* the Si vacancy on Si-terminated C40 VSi2(10-12), ideal cut, lowest-energy termination: RPBE (remark: not checked against measurements; uses lower magnetic states in which it wasn't relaxed; this ideal face wouldn't be stable in equilibrium) 300 °C effective formation energy referred to the bulk crystal at stoichiometry 0.67 eV
* cobalt disilicide (CoSi2) (No. 225), Co self-interstitial (Co(i)): RPBE (remark: not checked against measurements) defect formation energy (effective), E_f^eff, for the on-stoichiometry crystal at 300 °C 0.61 eV
* the Si vacancy on Si-terminated C49 ZrSi2(130), ideal cut, lowest-energy termination: DFT (PBEsol) (remark: not checked against measurements; this ideal face wouldn't be stable in equilibrium) 300 °C effective formation energy referred to the bulk crystal at stoichiometry -0.15 eV
* the Si adatom on Si-terminated FeB-type TiSi(110), top atoms shifted to the lowest form found in the cut's own cell: RPBE (remark: not checked against measurements; uses lower magnetic states in which it wasn't relaxed; this form of the face wouldn't be stable in equilibrium) 300 °C effective formation energy referred to the bulk crystal at stoichiometry 0.42 eV
* copper dialuminide (CuAl2) (No. 140), Al-site vacancy (VAl): RPBE (remark: the same calculation in r2SCAN missed its lab check on diffusion in compounds) defect formation energy (effective), E_f^eff, for the on-stoichiometry crystal at 300 °C 1.14 eV
* ruthenium adatom on the mixed aluminum–ruthenium termination of CsCl-type RuAl(211), bulk-terminated surface: DFT (PBEsol) (remark: not checked against measurements; its lowest form is Ru on Al's site plus Al adatom; this ideal face wouldn't be stable in equilibrium; uses lower magnetic states in which it wasn't relaxed) 300 °C effective formation energy referred to the bulk crystal at stoichiometry 0.11 eV
* Zr adatom on Al-terminated D023 Al3Zr(001), bulk-terminated, minimum-surface-energy termination: RPBE (remark: not checked against measurements; its lowest form is Zr on Al's site plus Al adatom; this ideal face wouldn't be stable in equilibrium) 300 °C effective formation energy referred to the bulk crystal at stoichiometry 0.84 eV
* atomic Al(ads) on the Al/Ni-terminated (211) plane of CsCl-type NiAl, bulk-terminated surface: RPBE (remark: not checked against measurements) 300 °C effective formation energy referred to the bulk crystal at stoichiometry 0.34 eV
* Ni adatom on Ni/Si-terminated fluorite NiSi2(110), bulk-terminated surface: RPBE (remark: not checked against measurements; which defect holds an off-stoichiometry is unsure; this ideal face wouldn't be stable in equilibrium) 300 °C effective formation energy referred to the bulk crystal at stoichiometry 1.04 eV
* Al_ad on La-terminated C15-Al2La(111), bulk-terminated surface: RPBE (remark: not checked against measurements; another, rearranged cut of this plane is lower; this ideal face wouldn't be stable in equilibrium) 300 °C effective formation energy referred to the bulk crystal at stoichiometry 0.93 eV
* Rh vacancy defect on the CsCl-type RhAl(110) surface terminated by both Al and Rh atoms, bulk-terminated surface: DFT (PBEsol) (remark: not checked against measurements) 300 °C effective formation energy referred to the bulk crystal at stoichiometry 0.99 eV
* Si adatom on Si-terminated W5Si3-type W5Si3(100), bulk-terminated, minimum-surface-energy termination: DFT (PBEsol) (remark: not checked against measurements) 300 °C effective formation energy referred to the bulk crystal at stoichiometry 0.55 eV
* Al3Hf (No. 139), Al–Hf vacancy pair, Strukturbericht D0_22: DFT (PBEsol) (remark: the same calculation in r2SCAN missed its lab check on diffusion in compounds) defect formation energy (effective), E_f^eff, for the on-stoichiometry crystal at 300 °C 3.86 eV
* silicon adatom on the silicon-terminated (10-11) face of C40-phase TaSi2, topmost atoms moved to the most favorable positions found, as-cut periodicity retained: RPBE (remark: not checked against measurements) 300 °C effective formation energy referred to the bulk crystal at stoichiometry 0.18 eV
* the Nb adatom on Al-terminated D022 Al3Nb(101), ideal cut, lowest-energy termination: DFT (PBEsol) (remark: not checked against measurements; its lowest form is Nb on Al's site plus Al adatom; this ideal face wouldn't be stable in equilibrium) 300 °C effective formation energy referred to the bulk crystal at stoichiometry 0.90 eV
* isolated Ni adatom on cubic L1_2 Ni3Si(111) with mixed Ni/Si termination, bulk-terminated surface: RPBE (remark: not checked against measurements; uses lower magnetic states in which it wasn't relaxed) 300 °C effective formation energy referred to the bulk crystal at stoichiometry 1.02 eV
* adsorbed Rh atom on Si-terminated RhSi(011) (MnP type), bulk-terminated, minimum-surface-energy termination: DFT (PBEsol) (remark: not checked against measurements) 300 °C effective formation energy referred to the bulk crystal at stoichiometry 1.40 eV
* trimolybdenum silicide (Mo3Si) (No. 223), Mo–Si vacancy pair: DFT (PBEsol) (remark: the same calculation in r2SCAN missed its lab check on diffusion in compounds) defect formation energy (effective), E_f^eff, for the on-stoichiometry crystal at 300 °C 5.28 eV
* Sc_ad on Al-terminated C15-Al2Sc(111), bulk-terminated, minimum-surface-energy termination: DFT (PBEsol) (remark: not checked against measurements) 300 °C effective formation energy referred to the bulk crystal at stoichiometry 0.37 eV
* Zr2Si (I4/mcm), interstitial Zr: DFT (PBEsol) (remark: not checked against measurements) defect formation energy (effective), E_f^eff, for the on-stoichiometry crystal at 300 °C 5.86 eV
* Re2Al (No. 139), Re-site vacancy (VRe): RPBE (remark: the same calculation in r2SCAN missed its lab check on diffusion in compounds) defect formation energy (effective), E_f^eff, for the on-stoichiometry crystal at 300 °C 2.42 eV
* titanium trialuminide (Al3Ti) (No. 139), Al–vacancy pair on the Ti sublattice, Strukturbericht D0_22: RPBE (remark: the same calculation in r2SCAN missed its lab check on diffusion in compounds) defect formation energy (effective), E_f^eff, for the on-stoichiometry crystal at 300 °C 2.43 eV
* Rh vacancy on Rh-terminated Pnma Rh2Si(100), bulk-terminated, minimum-surface-energy termination: DFT (PBEsol) (remark: not checked against measurements; a lower form of the defect may exist) 300 °C effective formation energy referred to the bulk crystal at stoichiometry 0.24 eV
* calcium monosilicide (CaSi) (No. 63), Si-site vacancy (VSi): DFT (PBEsol) (remark: the same calculation in r2SCAN missed its lab check on diffusion in compounds) defect formation energy (effective), E_f^eff, for the on-stoichiometry crystal at 300 °C 1.58 eV